crystal & space group & case & functional & remark & result \\
\hline
SiCl$_{3}$CH$_{3}$ adsorbed on the Si-terminated NbSi$_{2}$(10-12) surface & - & - & rev-vdW-DF2 & - & change in zero-point energy upon adsorption 0.01 eV; net Bader charge of the adsorbate -0.04 e; ΔWF on adsorption, 1.53 nm² per adsorbate 0.01 eV; highest adsorbate normal-mode frequency (harmonic approximation) 3036 1/cm \\
amorphous MoO3 with 4.1 OH per nm² (a model of molybdenum's native oxide) & - & reaction O-H* + HfCl4 → O-HfCl3* + HCl at a full inhibitor layer of (dimethylamino)trimethylsilane (bound by SiMe3(NMe2) + H* → SiC3H9* + C2H7N; 2.7 per nm²), less one molecule per cell,, 1.46 nm² cell, gas at 10 Pa & transition-state theory on optB88-vdW//r²SCAN+rVV10 & not checked against measurements; a surface atom is drawn up, over an unknown barrier; an unconfirmed saddle; one patch of a glass that a learned potential made; with estimated vibrations & log10 of the site-normalized net reaction rate in s⁻¹ at 150 °C, with competing channels neglected 4.1; log10 of the site-normalized net reaction rate in s⁻¹ at 250 °C, with competing channels neglected 4.1; log10 of the site-normalized net reaction rate in s⁻¹ at 350 °C, with competing channels neglected 4.0 \\
silicon (100) surface, 2×1 dimer reconstruction, with one hydrogen atom on each dimer atom & - & bis(ethylbenzene)molybdenum adsorbed, 1.18 nm² cell & transition-state theory on r²SCAN+rVV10 & not checked against measurements; a structure isn't fully relaxed; an electron probably moves on adsorption; crowded by its periodic images & molecular desorption activation energy from the local Arrhenius slope at 250 °C 0.62 eV; log10 of the frequency factor for molecular desorption in s⁻¹ at 250 °C 17.7; log10(k$_{des}$/s⁻¹) for molecular desorption at 150 °C 10.4; log10(k$_{des}$/s⁻¹) for molecular desorption at 250 °C 11.8; log10(k$_{des}$/s⁻¹) for molecular desorption at 350 °C 12.7 \\
gallium zinc oxide (amorphous, 2 Ga per 1 Zn) & - & Ga atom (neighbours O at 1.85, 1.93, 1.93, 1.98 and 2.10 Å; nearest metal Ga at 2.83 Å; 5.07 Å from the defect) at an O vacancy holding one H (charge 0; as H on metal; the missing O was bonded to 2 Ga and 1 Zn; nearest metals Ga at 1.8 Å, Ga at 2.1 Å, Zn at 2.4 Å, Ga at 3.6 Å and Ga at 3.6 Å) & HSE06 on r²SCAN geometries & a learned potential made the glass; it may ionize in a larger cell; this form is never the stable one in HSE06 & local s spin magnetization inside the PAW sphere 0.006 electrons; α minus β p-electron population in the atom's PAW sphere 0.003 electrons; d-orbital spin population in the atom's PAW sphere 0.001 electrons \\
γ-InSe & R3m & Sb on Se's site, on the 3a site with 3 In neighbours at a mean 2.65 Å & r²SCAN+rVV10 & - & Q$_{Bader}$(Sb), q = 0 -0.28 e; Q$_{Bader}$(Sb), q = -1 -0.33 e \\
amorphous HfO$_{2}$ with 6.7 OH/nm² & - & inhibitor layer of (dimethylamino)trimethylsilane (bound by SiMe3(NMe2) + H* → SiC3H9* + C2H7N), 1.19 nm² cell & rev-vdW-DF2//r²SCAN+rVV10 & r2SCAN+rVV10 missed its lab check on layers' densities and losses; one patch of a glass that a learned potential made; sensitive to the site & saturation packing density, limited by available sites or by a loss of over 0.5 eV in energy gain relative to the first molecule 2.5 molecules per nm² \\
a-Ga$_{2}$O$_{3}$ & - & Ga atom (with a share of the trapped electrons; neighbours O at 1.84, 1.89 and 1.94 Å; nearest metal Ga at 2.46 Å; 1.8 Å from the defect) at an O vacancy holding one H (charge -1; as H on metal; the missing O was bonded to 3 Ga; nearest metals Ga at 1.3 Å, Ga at 1.8 Å, Ga at 2.5 Å, Ga at 3.0 Å and Ga at 3.1 Å) & LAK ΔSCF on r²SCAN geometries & not checked against measurements; a learned potential made the glass; metals trap two of the electrons, and in HSE06 such forms are almost never as stable as charge +1; without the cell's charged background, about 0.2 eV higher per unit of positive charge & Ga 2p chemical shift in binding energy, referenced to the average of all Ga sites in the defect-free film -0.43 eV \\
perovskite-type SrHfO$_{3}$ & - & (001) film at +2% biaxial strain, space group Pnma, pseudocubic axes a ≤ b & LDA & not checked against measurements & cell parameter a 4.117 Å; lattice constant b 4.117 Å; cell length c 3.985 Å; V$_{cell}$/Z 67.56 Å3; mean interoctahedral B–X–B bond angle 156.5 degrees \\